Calculated properties

Within rev-vdW-DF2, MoF adsorbed on Si-terminated Mo3Si(110) precovered with 5.9 F per nm² (1.35 nm² cell) (remark: the layer rearranges into a higher form than its reference, and a lower one may exist) is found to have a net Bader charge of the adsorbate of 0.23 e, a ΔΦ_ads of -0.07 eV and an upper end of the adsorbate's harmonic vibrational spectrum of 633 cm⁻¹.

Within rev-vdW-DF2, SiH2I2 adsorbed on Si-terminated TaSi2(10-12) precovered with 3.9 N(CH3)2 per nm² (1.53 nm² cell) (remark: an adsorbed state may be short-lived; it may split as it lands) is found to have a net Bader charge of the adsorbate of 0.03 e, a ΔΦ_ads of 0.01 eV and an upper end of the adsorbate's harmonic vibrational spectrum of 2197 cm⁻¹.

Within rev-vdW-DF2, CH3CHI* on Br-precovered Mo(110), 5.3 Br nm⁻² (1.12 nm² cell) (remark: an adsorbed state may be short-lived) is found to have a net Bader charge of the adsorbate of 0.03 e, a ΔΦ_ads of -0.26 eV and an upper end of the adsorbate's harmonic vibrational spectrum of 3066 cm⁻¹.

Within rev-vdW-DF2, Ni(iPr-amd)2 adsorbed on Ni/Si-terminated NiSi(111) precovered with 3.9 Cl per nm² (1.54 nm² cell, iPr-amd: N,N'-diisopropylacetamidinate) (remark: the surface itself rearranges; the layer rearranges into a higher form than its reference, and a lower one may exist; an adsorbed state may be short-lived; the search may have missed a lower arrangement of the layer) is found to have a net Bader charge of the adsorbate of -1.15 e, a ΔΦ_ads of -1.44 eV and an upper end of the adsorbate's harmonic vibrational spectrum of 3098 cm⁻¹.

Within rev-vdW-DF2, RhCl3 adsorbate on RhSi(011) in the MnP structure type (axis setting b < a < c), Si-terminated and precovered with 20.2 Rh atoms per nm² (1.58 nm² cell) (remark: an adsorbed state may be short-lived; it may split as it lands) is found to have a net Bader charge of the adsorbate of -0.86 e, a ΔΦ_ads of 0.12 eV and an upper end of the adsorbate's harmonic vibrational spectrum of 244 cm⁻¹.

Within rev-vdW-DF2, CCCC(CF3)O on Al/Cu-terminated θ-CuAl2(101) (remark: the surface itself rearranges) is found to have a net Bader charge of the adsorbate of -2.22 e, a Δφ on adsorption at 1.41 nm² per adsorbate of 0.27 eV and an upper end of the adsorbate's harmonic vibrational spectrum of 1816 cm⁻¹.

Within rev-vdW-DF2, atomic H adsorbed on Al-terminated γ-TiAl(110) precovered with 21.2 F per nm² (1.37 nm² cell) (remark: the surface itself rearranges; the layer rearranges into a lower form than its reference; an adsorbed state may be short-lived; may include a further rebuilding of the surface; the layer is metastable) is found to have a net Bader charge of the adsorbate of -0.67 e, a ΔΦ_ads of 0.25 eV and an upper end of the adsorbate's harmonic vibrational spectrum of 1979 cm⁻¹.

Within rev-vdW-DF2, Ir(PF3)4 adsorbed on Ir(111) precovered with 5.0 P per nm² (1.61 nm² cell) is found to have a net Bader charge of the adsorbate of 0.12 e, a ΔΦ_ads of -0.58 eV and an upper end of the adsorbate's harmonic vibrational spectrum of 880 cm⁻¹.

NH2 on the (10-15) surface of ruthenium precovered with 8.9 NH species per nm² (1.35 nm² cell) was studied in rev-vdW-DF2, where its net Bader charge of the adsorbate equals -0.35 e, its ΔΦ_ads equals -0.14 eV and its upper end of the adsorbate's harmonic vibrational spectrum equals 3422 cm⁻¹.

Within rev-vdW-DF2, SiH2Cl2 on Si-terminated tetragonal WSi2(112) with 14.5 preadsorbed O atoms per nm² (1.24 nm² cell) (remark: the surface itself rearranges; it may split as it lands; the layer has a lower arrangement that the search missed; may include a further rebuilding of the surface) is found to have a net Bader charge of the adsorbate of 0.05 e, a ΔΦ_ads of -0.64 eV and an upper end of the adsorbate's harmonic vibrational spectrum of 2233 cm⁻¹.

Cu(CH3C(CH2)CH3) adsorbed on Al/Cu-terminated η2-CuAl(001) (axes b < c < a) was studied in rev-vdW-DF2, where its net Bader charge of the adsorbate equals -0.52 e, its Δφ on adsorption at 1.23 nm² per adsorbate equals -0.35 eV and its upper end of the adsorbate's harmonic vibrational spectrum equals 3105 cm⁻¹.

NiCl adsorbate on delta-Ni2Si(100) indexed with b < a < c, Ni termination, precovered with CH3 at 7.6 nm⁻² (1.05 nm² cell) was studied in rev-vdW-DF2 (remark: the surface itself rearranges; the layer rearranges into a higher form than its reference, and a lower one may exist; the search may have missed a lower arrangement of the layer), where its net Bader charge of the adsorbate equals -0.32 e, its ΔΦ_ads equals 0.29 eV and its upper end of the adsorbate's harmonic vibrational spectrum equals 357 cm⁻¹.

Within rev-vdW-DF2, NiHCl adsorbed on Al-terminated NiAl(100) is found to have a net Bader charge of the adsorbate of -2.40 e, a Δφ on adsorption at 1.0 nm² per adsorbate of 0.38 eV and an upper end of the adsorbate's harmonic vibrational spectrum of 1377 cm⁻¹.

Zn(C2H5)2 adsorbed on Rh(111) precovered with 2.5 Me-amd per nm² (1.57 nm² cell, Me-amd: N,N'-dimethylacetamidinate) was studied in rev-vdW-DF2 (remark: it may split as it lands), where its net Bader charge of the adsorbate equals -0.09 e, its ΔΦ_ads equals 0.21 eV and its upper end of the adsorbate's harmonic vibrational spectrum equals 3007 cm⁻¹.

Within rev-vdW-DF2, SiCl4 on Si-precovered (13.0 nm⁻²), Si-terminated NiSi2(111) (1.15 nm² cell) is found to have a net Bader charge of the adsorbate of -0.06 e, a ΔΦ_ads of -0.06 eV and an upper end of the adsorbate's harmonic vibrational spectrum of 589 cm⁻¹.

Within r²SCAN+rVV10, CF2 on InP(100)-(2×2) whose top layer is P dimers, each capped by one H (coverage 0.72 per nm², intact) (remark: at best metastable, as a reacted form is lower in r2SCAN+rVV10; a bond of the surface opens) is found to have a net Bader charge of the adsorbate of -0.96 e and an E_vac(after adsorption) − E_vac(before adsorption) of 0.25 eV.